Q: What does RPBE give for Cu on the Ni site at the Σ3 (111)[1-10] symmetric tilt grain boundary of CsCl-type NiAl (solute coverage 1.76 atoms/nm²) (remark: not checked against measurements)?
A: The segregation energy relative to the equivalent site in bulk NiAl (negative if bound), most stable site is -0.19 eV.